crystal	system	method	remark	result
slab model of the tetragonal Hf$_{0.5}$Zr$_{0.5}$O$_{2}$ (101) surface (P42/nmc, free-standing, 5 cation layers)	4 H$_{2}$O adsorbed on each side of the slab per 45 Å² cell, Hf and Zr on alternating planes, indexed to a 3.6 × 3.6 × 5.2 Å bulk cell	r2SCAN+rVV10	the same calculation in HSE06 missed its lab check; it may have no barrier to the lower form; sensitive to the arrangement of H; only metastable; the k-mesh can miss a band edge	bulk-referenced ionization potential on the side with the higher vacuum level 5.80 eV; ionization energy from the bulk VBM at the surface with the lower vacuum level 5.77 eV
slab model of the tetragonal ZrO$_{2}$ (110) surface (P42/nmc, free-standing, 5 cation layers)	indexing cell: 3.6 × 3.6 × 5.2 Å, adsorbates: none, symmetry: constrained	HSE06 on r2SCAN+rVV10 geometries	this method missed its lab check; keeps its phase only while its symmetry is held; the k-mesh can miss a band edge	IP (bulk VBM, average of both sides) 8.83 eV
unsupported (001) nanosheet comprising 6 cationic layers of m-HfO$_{2}$ (P21/c)	clean surface	one-shot HSE06 on r2SCAN+rVV10 orbitals and geometries	this method missed its lab check; the k-mesh can miss a band edge	IP (bulk VBM, average of both sides) 8.52 eV